crystal	space group	system	functional	remark	lowest principal value of the saddle's elastic dipole less the ground state's orientation average (positive if it expands the crystal) [eV]	middle principal value of the saddle's elastic dipole less the ground state's orientation average (positive if it expands the crystal) [eV]	highest principal value of the saddle's elastic dipole less the ground state's orientation average (positive if it expands the crystal) [eV]
BN	F-43m	Ta migration by the interstitial mechanism, path: the lowest for long-range travel, charge +2	r²SCAN	not checked against measurements	-20.7	12.5	18.2
quartz-type GeO2	-	interstitial Au diffusion, path: the lowest for long-range travel along one line, charge +1	HSE06	a rival form or path lies close; not checked against measurements	-3.2	1.1	4.4
zincblende ZnS	-	diffusion of Zn-site In via Zn vacancies, path: the lowest for long-range travel, charge -1	HSE06	a rival form or path lies close; not checked against measurements	-1.9	2.3	4.3
wurtzite BeO	P63mc	Ar migration by the interstitial mechanism, path: the lowest for long-range travel, charge 0	HSE06	a rival form or path lies close; not checked against measurements	-23.1	1.1	18.8
fluorite CaF2	-	interstitial Cl diffusion, path: the lowest for long-range travel, charge +1	HSE06	not checked against measurements	-4.9	-0.5	2.2
zircon-type HfSiO4	-	interstitial Sb diffusion, path: the lowest for long-range travel along one line, charge -1	PBEsol	a rival form or path lies close; not checked against measurements	-7.5	-0.3	7.5
osbornite (TiN)	-	diffusion of Ti-site Ni via Ti vacancies, path: the lowest for long-range travel	PBEsol	not checked against measurements	-0.1	9.0	19.8
anatase TiO2	#141	interstitial Ru diffusion, path: the lowest for long-range travel, charge +4	PBEsol	a rival form or path lies close; the supercell may bias an open shell's anisotropy; not checked against measurements	-9.9	-4.0	2.8